| Compound | Case | Theory | Remark | 300 K lattice thermal conductivity k⊥c [W/mK] | c-axis lattice thermal conductivity κL at 300 K [W/mK] |
|---|---|---|---|---|---|
| 4H-SiC | fluorine-for-carbon substitution, 4H polytype, hexagonal (h) C site, charge +1, F relaxed off the site, no free-carrier scattering, 1e20 defects/cm³ | PBEsol (partly with r2SCAN force constants) + T-matrix and Boltzmann transport | the same calculation in r2SCAN missed its lab check on dopants that give free carriers; the defect's scattering is probably a little low; from a small supercell, whose images affect the defect strongly; rough, as an atom is too loosely held to be harmonic | 142 | 124 |